1. the reaction HCOOH* → CHOH* + O* on Ru(0001) precovered with 1.3 (EtCp) per nm², 1.59 nm² cell: RPBE//rev-vdW-DF2 barrier height from the adsorbed reactant to the transition state 0.91 eV